DFT results

r²SCAN+U gives the (01-12) surface of Ba2La2NiTe2O12 (space group R-3) (ending in LaO over O) a specific surface energy of 1.30 J/m2. DFT-r2SCAN gives Ba2ZnSi2O7 (010) (space group C2/c) (terminated by 2 Ba, with 2 O beneath) a specific surface energy of 0.84 J/m2. DFT-r2SCAN gives Ba4Sn2O (001) (space group P21/m) (terminated by 2 Ba, with Sn beneath) a specific surface energy of 0.62 J/m2. DFT-r2SCAN predicts that Ca2Pt2Al (001) (space group C2/c) (terminated by half a layer of Al, with Ca beneath) has a specific surface energy of 1.20 J/m2. DFT-r2SCAN gives Ba3GeO5 (101) (space group I4/mcm) (terminated by half a layer of O, with O and Ba beneath) a specific surface energy of 0.72 J/m2. DFT-r2SCAN predicts that La3AlCrS7 (100) (space group P21) (La-terminated, with LaS2 beneath) has a specific surface energy of 0.74 J/m2. DFT-r2SCAN predicts that 6H-BaFeO3 (0001) (space group P63/mmc) (terminated by half a layer of Fe, with 3 O beneath) has a specific surface energy of 1.11 J/m2. r²SCAN+rVV10 predicts that the (0001) surface of 1T-NiTe2 (space group P-3m1) (ending in Te over Ni) has a specific surface energy of 0.32 J/m2. DFT-r2SCAN gives Ba3Ta5O15 (100) (space group P4/mbm) (terminated by O (out of TaO2), with TaO (out of TaO2) and Ba beneath) a specific surface energy of 1.33 J/m2. r²SCAN+rVV10 gives CH5B9Br5Cs (001) (space group P4/nmm) (H-terminated, with C, 4 H, 4 B and 4 B beneath) a specific surface energy of 0.11 J/m2. DFT-r2SCAN gives La3SbO3 (010) (space group C2/m) (La3SbO3-terminated, with La3SbO3 beneath) a specific surface energy of 1.08 J/m2. DFT-r2SCAN predicts that Sr2YInS5 (010) (space group Cmc21) (S-terminated, with In beneath) has a specific surface energy of 0.43 J/m2. DFT-r2SCAN gives Fe2NiGa inverse Heusler alloy (100) (terminated by half a layer of FeGa, with FeNi beneath) a specific surface energy of 2.34 J/m2. r²SCAN+rVV10 gives the (001) surface of caesium tetrabromozincate (Cs2ZnBr4) (space group Pnma) (Cs-terminated, with 2 Br beneath) a specific surface energy of 0.16 J/m2. r²SCAN+U predicts that the (110) surface of Sr2V3O8 (space group C2/m) (ending in O over O and SrV) has a specific surface energy of 0.72 J/m2. DFT-r2SCAN gives the (101) surface of Ti2Cu3 (space group P4/nmm) (ending in TiCu over TiCu and 2 Cu) a specific surface energy of 2.33 J/m2.